methylated a-SiO2 (SiOCH model) with 2.8 Si-CH3 and 1.4 OH per nm², reaction [C4H10O3Si]H* + RuO4 → [C4H10O3Si]ORuO2(OH)* at a full inhibitor layer of butyltrihydroxysilane (bound by Si(nBu)(OH)3 → SiC4H11O3* + H*; 2.8 per nm²), 1.45 nm² supercell, gas pressure 10 Pa by transition-state theory on HSE06-D3(BJ)//r2SCAN+rVV10 (remark: not checked against measurements; an unconfirmed saddle; its electronic state is in doubt; one patch of a glass that a learned potential made; the slab may have a lower form; with estimated vibrations) => Arrhenius Ea of the reaction from the adsorbed state at 250 °C 0.85 eV, log10 of the rate constant from the adsorbed state in s⁻¹ at 250 °C 4.3, log10 of the back-reaction rate constant in s⁻¹ at 250 °C -6.2, log10(forward TOF / s⁻¹) at 250 °C, without the back reaction -3.1
amorphous Si3N4 with 4.3 NH2 and 4.3 NH per nm², reaction N-H* + MoCl5 → N-MoCl4* + HCl at a full inhibitor layer of trichloro(propyl)silane (bound by Si(nPr)Cl3 + H* → SiC3H7Cl2* + HCl; 2.6 per nm²), 1.16 nm² cell, gas at 10 Pa by transition-state theory on HSE06-D3(BJ)//r2SCAN+rVV10 (remark: not checked against measurements; from a constrained structure, not a true saddle; its edge-sharing tetrahedra may be unusually reactive; its electronic state is in doubt; one patch of a glass that a learned potential made; the slab has a lower form; with estimated vibrations) => Arrhenius Ea of the reaction from the adsorbed state at 400 °C 1.56 eV, log10 of the rate constant from the adsorbed state in s⁻¹ at 400 °C -1.0
OH-terminated amorphous Al2O3 (7.2 OH nm⁻²), reaction [CHO2]* + Mo(CO)6 → [CHO2]Mo(CO)5* + CO at a full inhibitor layer of HCOOH (bound by HCOOH + OH* → CHO2* + H2O; 4.5 per nm²), less one molecule per cell,, 1.11 nm² supercell, gas pressure 10 Pa by transition-state theory on HSE06-D3(BJ)//r2SCAN+rVV10 (remark: not checked against measurements; an unconfirmed saddle; one patch of a glass that a learned potential made; the slab has a lower form; with estimated vibrations) => Arrhenius Ea of the reaction from the adsorbed state at 250 °C 1.39 eV, log10 of the rate constant from the adsorbed state in s⁻¹ at 250 °C -1.1, log10 of the back-reaction rate constant in s⁻¹ at 250 °C 7.0, log10 of the reaction probability at 250 °C -11.5
W(110) (clean surface), reaction PhNMe2 → C8H10N* + H* (by C-H scission; PhNMe2 = N,N-dimethylaniline), 1.13 nm² supercell, gas pressure 10 Pa by transition-state theory on optB88-vdW//r2SCAN+rVV10 (remark: r2SCAN+rVV10 missed its lab check on sticking probabilities) => Arrhenius Ea of the reaction from the adsorbed state at 250 °C 0.76 eV, log10 of the rate constant from the adsorbed state in s⁻¹ at 250 °C 5.8, log10 of the back-reaction rate constant in s⁻¹ at 250 °C -0.4, log10 of the reaction probability at 250 °C 0.0
clean TiN(100), reaction RuCp2 → C10H9Ru* + H* (by C-H scission, with the H going to the surface's N; RuCp2 = bis(cyclopentadienyl)ruthenium) at a full inhibitor layer of butanal (bound by butanal → C4H7O* + ½ H2; 5.6 per nm²), 1.78 nm² supercell, gas pressure 10 Pa by transition-state theory on r2SCAN+rVV10 (remark: not checked against measurements; a spectator ligand has slipped on or left its metal; an unconfirmed saddle; the inhibitors move aside, over an unknown barrier; with estimated vibrations) => Arrhenius Ea of the reaction from the adsorbed state at 250 °C 3.55 eV, log10 of the pre-exponential factor for the reaction from the adsorbed state in s⁻¹ at 250 °C 12.8, log10 of the rate constant from the adsorbed state in s⁻¹ at 250 °C -21.5, log10 of the back-reaction rate constant in s⁻¹ at 250 °C 11.7, log10(forward TOF / s⁻¹) at 250 °C, without the back reaction -28.6
Ru(0001) (clean surface), reaction Ru(tmm)(CO)3 → C7H5O3Ru* + H* (by C-H scission; Ru(tmm)(CO)3 = tricarbonyl(trimethylenemethane)ruthenium) at a full inhibitor layer of 2,2,6,6-tetramethyl-3,5-heptanedione (enol) (bound by Hthd → C11H19O2* + ½ H2; 1.9 per nm²), 1.57 nm² supercell, gas pressure 10 Pa by transition-state theory on optB88-vdW//r2SCAN+rVV10 (remark: not checked against measurements; an unconfirmed saddle; the inhibitors move aside, over an unknown barrier; the top may be a constrained point on the way into the layer; with estimated vibrations) => Arrhenius Ea of the reaction from the adsorbed state at 250 °C 2.34 eV, log10 of the rate constant from the adsorbed state in s⁻¹ at 250 °C -10.1, log10 of the back-reaction rate constant in s⁻¹ at 250 °C 7.0, log10 of the reaction probability at 250 °C -21.6
amorphous HfO2 with 6.7 OH per nm², reaction [C6H6N]* + Hf(MeCp)2Me2 → Me* + [C6H6N]Hf(MeCp)2Me (Hf(MeCp)2Me2 = dimethylbis(methylcyclopentadienyl)hafnium) at a full inhibitor layer of aniline (bound by aniline + OH* → C6H6N* + H2O; 4.2 per nm²), 1.19 nm² cell, gas at 10 Pa by transition-state theory on r2SCAN+rVV10 (remark: not checked against measurements; a higher saddle may lie on the way; crowded by its periodic images; from a constrained structure, not a true saddle; one patch of a glass that a learned potential made; with estimated vibrations) => Arrhenius Ea of the reaction from the adsorbed state at 250 °C 2.27 eV, log10 of the pre-exponential factor for the reaction from the adsorbed state in s⁻¹ at 250 °C 11.3, log10 of the rate constant from the adsorbed state in s⁻¹ at 250 °C -10.6
bare Mo(110), reaction BuCHCH2 → C6H11* + H* (by C-H scission; BuCHCH2 = 1-hexene), 1.12 nm² cell, gas at 10 Pa by transition-state theory on optB88-vdW//r2SCAN+rVV10 (remark: r2SCAN+rVV10 missed its lab check on sticking probabilities) => Arrhenius Ea of the reaction from the adsorbed state at 250 °C 0.42 eV, log10 of the rate constant from the adsorbed state in s⁻¹ at 250 °C 9.1, log10 of the back-reaction rate constant in s⁻¹ at 250 °C 3.7, log10 of the reaction probability at 250 °C 0.0